Computed values

Q: What does scalar-relativistic LDA give for an isolated Sn⁰–Pt⁰ atom pair (lowest potential curve found, separated-atom asymptote set to zero) (remark: not checked against measurements)?
A: The two-body interaction energy at 0.4 Å separation is 8463.2 eV, the two-body interaction energy at 0.45 Å separation is 5886.3 eV, the two-body interaction energy at 0.5 Å separation is 4232.8 eV, the two-body interaction energy at 0.6 Å separation is 2345.3 eV, the two-body interaction energy at 0.7 Å separation is 1347.0 eV and the two-body interaction energy at 0.8 Å separation is 794.4 eV.

Task: estimate the transition-state theory on r²SCAN+rVV10 result for TaCl5 adsorbed on a full inhibitor layer of aniline (bound by aniline → C6H6N* + ½ H2; 2.6 per nm²) on clean Mo(110) (surface cell area 1.54 nm², p = 10 Pa) (remark: not checked against measurements; with estimated vibrations).
Answer: log10 of the equilibrium fractional coverage by the intact molecule at 400 °C, ignoring reactions -6.4

Q: What does DFT-r2SCAN give for an O atom (bonded to 3 In; 3.86 Å from the defect) at an O vacancy (charge +2; the missing O was bonded to 3 In; nearest metals In at 2.3 Å, In at 2.4 Å, In at 3.0 Å, Ga at 3.5 Å and In at 3.6 Å) in a-InGaZnO₄ at a low density of 5.53 g/cm³ (remark: such values missed their lab check; a learned potential made the glass; includes a lasting rearrangement of the glass)?
A: The electric quadrupole coupling constant C_Q of the O-17 nucleus is 4.58 MHz and the electric field gradient asymmetry parameter is 0.86.

Q: What does r²SCAN with HSE06 band edges give for Ni in an interstitial position in sinoite (disilicon dinitride oxide) (remark: a lower state may be missing; less sure for a partly filled d or f shell; the host's gap may be too narrow)?
A: The (+/0) CTL above the VBM is 3.77 eV and the donor ionization energy (+/0) is 2.85 eV.

Q: What does r²SCAN + defect scattering theory give for Cl in an interstitial position in tetragonal dizirconium silicide in #140 (remark: not checked against measurements)?
A: The average residual resistivity per at.% over crystal directions, dilute limit is 46.5 μΩ cm per at.%, the residual resistivity increase per at.% of defects along [100], dilute limit is 59.3 μΩ cm per at.% and the Δρ0,c per at.% in the dilute limit is 20.8 μΩ cm per at.%.

Task: estimate the B3LYP-D4/C-PCM with no outer waters result for [Ta(NCS)(OH)₄(H₂O)](aq) (distorted octahedral, singlet, ligand bound by 1 N; ligand, in any protonation state: thiocyanate).
Answer: r(O–H) for the most positive H 0.972 Å, zero-point energy 225.5 kJ mol⁻¹ and ligancy of Ta 6

Q: What does r²SCAN-D4//ωB97X-D3(BJ) give for the reaction RuI₂(g) + e⁻ → RuI(g) + I⁻(g) (remark: not checked against measurements)?
A: The Eth (thermochemical, 0 K) is -0.02 eV.

Task: estimate the DFT (LDA) result for vacancy-compensated Gd-doped HfO₂ (monoclinic, P21/c) with 12.5% Gd on cation sites and 3.12% vacancies on O sites (epitaxially strained to the (111) plane of the polar phase at +2% biaxial strain, in its own lowest-energy orientation, single Hf₂₈Gd₄O₆₂ SQS) (remark: not checked against measurements).
Answer: shortest lattice parameter of the pseudocubic cell 4.960 Å, intermediate axis length of the pseudocubic unit cell 5.086 Å and maximum pseudocubic lattice parameter 5.286 Å